Computed values

Task: estimate the r²SCAN result for hexagonal La₃YSi₈ (P6/mmm).
Answer: calculated energy gap 0.0 eV

Task: estimate the HSE06, on the structure from r2SCANh result for monoclinic La₂Ti₂O₇.
Answer: optical dielectric constant ε∞ calculated with HSE06 4.74

Task: estimate the r²SCAN result for trigonal Ca₂Al₃Zr₁₄N₁₉ (P3m1).
Answer: smallest principal plasma frequency ħω_p 0.05 eV, ratio of the second-largest to the largest principal plasma energy 1, planar-surface αs 22 %, daylight transmittance at a film thickness of 10 nm 83 %, negative of the ratio of the real to the imaginary part of the permittivity at 800 nm 12.33 and reflectance at 800 nm 96 %

Task: estimate the r²SCAN result for tetragonal PbCeN (P4/nmm).
Answer: degree of cancellation of the positive thermal expansivity contribution by negative-γ phonon modes at T = 300 K (r2SCAN meta-GGA) 0.00 %, mean linear thermal expansion coefficient at 300 K within the full quasi-harmonic approximation (r2SCAN) 18.6 ppm/K and tensile modulus × squared mean CLTE (300 K, r2SCAN) 18.5 J/(m³ K²)

Task: estimate the r²SCAN result for ScCu3Ga2 (P-3m1).
Answer: B0 110 GPa

Q: What does r²SCAN give for Na3Co4As4 (I-43m)?
A: The B0 is 77 GPa.

Task: estimate the r²SCAN result for tetragonal Fe₂NiPd (P4/mmm).
Answer: formation enthalpy -0.1 eV atom⁻¹

Task: estimate the PBEsol result for Zr3NbPd2N (Fd-3m).
Answer: B0 187 GPa

Q: What does PBEsol give for orthorhombic CaLaAlSi₂ (Pnma)?
A: The magnetic moment is 0.0 μ_B/atom.

Q: What does r2SCAN+U give for CaCu3O4 (Pm-3n) (temperature: 300, grain: 50) (remark: without scattering by spins)?
A: The r2SCAN+U Boltzmann-transport lattice thermal conductivity κl along the highest-κ direction at 300 K is 17.35 W/mK, the average κL at 300 K without isotope scattering (r2SCAN+U, phonon BTE) is 17.83 W/mK, the κph,a (300 K, r2SCAN+U BTE) is 17.35 W/mK, the lattice thermal conductivity along the b axis at 300 K (BTE, r2SCAN+U) is 17.35 W/mK and the κph ∥ c (300 K, BTE, r2SCAN with Hubbard U) is 17.35 W/mK.

Task: estimate the HSE06 result for trigonal Pd₂HfS₆ (P3̄m1).
Answer: calculated energy gap 1.1 eV

Task: estimate the r²SCAN result for tetragonal Li₂BaCd₄ (I4/mmm).
Answer: spectral bandwidth of optical hyperbolicity 0.00 eV, C* 5, perceptual lightness L* 83, a* (CIE 1976 L*a*b*) -2, b* (yellowness/blueness) -5 and smallest principal plasma frequency ħω_p 3.80 eV

Task: estimate the r²SCAN result for the (021) facet of orthorhombic MgF₂ (Pbcn).
Answer: specific surface energy 0.9 J/m2

Q: What does perturbation theory (r2SCAN) give for rhombohedral CdZnTe₂ (R3m) (temperature: 600, bands: hse06, carriers: holes, doping: 19)?
A: The optical dielectric constant (AMSET input) is 7.8.

Q: What does a learned potential, at 300 K with vibrations, on a structure that the potential relaxed and DFT didn't give for tetragonal Re₂Os₂Al₃ (I4/mmm)?
A: The mean atomic volume at T = 300 K from a machine-learned force field with lattice vibrations is 14.00 Å3/atom.

Q: What does r²SCAN give for NaLiZnS2 (P3m1)?
A: The density ρ is 2.92 g cm⁻³ and the cohesive energy is 3.26 eV atom⁻¹.
As measured, NaLiZnS2 (P-3m1) has a density of 2.885 g/cm³ (calculated from X-ray cell).

Q: What does r2SCAN, from the elastic constants give for orthorhombic Ba₂Re₂O₉ (Pnma)?
A: The polycrystalline longitudinal sound velocity is 2.94 km s⁻¹, the polycrystalline shear wave velocity vs is 1.61 km s⁻¹ and the ΘD (elastic) is 205 K.

Task: estimate the r²SCAN result for the (100) facet of orthorhombic Be₂Ga₂O₅ (Ima2) (remark: may be polar).
Answer: specific surface energy 2.4 J/m2

Task: estimate the PBEsol result for cubic Rh₂B (Fm3̄m).
Answer: density ρ 10.18 g cm⁻³, energy above the convex hull of competing phases 161 meV per atom and DOS(EF) 0.93 per eV per atom

Task: estimate the r²SCAN result for hexagonal NiMoN₂ (P6₃/mmc).
Answer: B0 288 GPa

Q: What does rev-vdW-DF2 give for trigonal Tl₂SrTe₂ (P3̄m1)?
A: The formation enthalpy is -0.8 eV atom⁻¹.

Task: estimate the HSE06 result for rhombohedral BeAlAsTe (R3m).
Answer: calculated energy gap 2.3 eV

Q: What does r2SCAN+U give for Pb7Mn4O15 (Pc) (remark: the magnetic order is undecided)?
A: The maximum local magnetic moment is 2.63 Bohr magnetons and the volume magnetization μ0M is 0.38 T.

Q: What does HSE06 give for cubic Sc₄C₃ (I4̄3d)?
A: The n-type Fermi surface complexity factor Nv*K* from HSE06 is 4.1, the effective mass m* of electrons along the axis of smallest mass from the HSE06 hybrid functional is 0.37 m_0, the HSE06 electron effective mass along the heaviest direction is 0.37 m_0, the smallest HSE06 direct gap between the first and second conduction bands near the band edge is 0.00 eV, the assured electron complexity factor (HSE06) is 4.1 and the assured DOS mass md* for electrons from HSE06 is 0.94 m_0.

Task: estimate the HSE06 result for KBiSe2 (R-3m).
Answer: assured p-type complexity factor at the HSE06 level 19.1, assured HSE06 hole DOS effective mass 10.30 m_0, n-type Fermi surface complexity factor Nv*K* from HSE06 1.6, effective mass m* of electrons along the axis of smallest mass from the HSE06 hybrid functional 0.17 m_0, HSE06 electron effective mass along the heaviest direction 1.52 m_0 and smallest HSE06 direct gap between the first and second conduction bands near the band edge 1.71 eV

Q: What does HSE06 give for GeSiB38As38 (P1)?
A: The calculated energy gap is 1.6 eV.

Q: What does r²SCAN give for orthorhombic Y₂Cu₂Ge₃ (Cmcm)?
A: The density ρ is 6.83 g cm⁻³, the energy above the convex hull of competing phases is 12 meV per atom, the cohesive energy is 4.63 eV atom⁻¹ and the DOS(EF) is 0.22 per eV per atom.

Q: What does the Boltzmann equation for a metal (on r2SCAN's electron-phonon coupling, with PBEsol's spin-orbit correction) give for rhombohedral YThSbAs (R3m) (spin-orbit: if heavy)?
A: The phonon contribution to the electrical resistivity at 300 K at the r2SCAN level, with any spin-orbit coupling (SOC) correction included is 29.33 micro-ohm cm, the phonon-limited resistivity at 300 K along the most conductive direction (r2SCAN, with any spin-orbit correction) is 27.78 micro-ohm cm, the maximum-to-minimum directional resistivity ratio from r2SCAN with any spin-orbit coupling correction is 1.09, the r2SCAN electron mean free path at 300 K, including any spin-orbit correction is 7.3 nm, the τ_Drude(300 K) is 11.4 fs and the r2SCAN square-wire resistivity ρ (w = 8 nm, T = 300 K, any SOC correction included) is 58.2 micro-ohm cm.

Q: What does r2SCAN+rVV10 give for orthorhombic LiPtSbS₃ (P2₁2₁2₁)?
A: The average volume per atom is 20 Å3/atom.

Q: What does r2SCAN+rVV10 give for tetragonal Ta₂Fe₄ZnSi (P4/mmm) (temperature: 300)?
A: The c-axis phonon thermal conductivity κph at T = 300 K (Boltzmann transport equation, r²SCAN meta-GGA) is 19.08 W/mK.

Q: What does r²SCAN give for monoclinic MgSi (P2₁/m)?
A: The density ρ is 2.30 g cm⁻³, the energy above the convex hull of competing phases is 120 meV per atom, the cohesive energy is 3.22 eV atom⁻¹ and the DOS(EF) is 0.21 per eV per atom.

Q: What does PBE0 give for orthorhombic NaScTi₂O₆ (Pmc2₁)?
A: The ε_inf is 4.91, the minimum optical phonon frequency at q = 0 is 137 cm⁻¹ and the highest optical phonon frequency for q → 0 including the nonanalytic term is 876 cm⁻¹.